Calculated properties

Compound & Space group & Functional & ⟨d$_{NN}$⟩ for Te [Å] \\
\hline
PbGe$_3$STe$_2$Se & Pm & rev-vdW-DF2 & 2.812 \\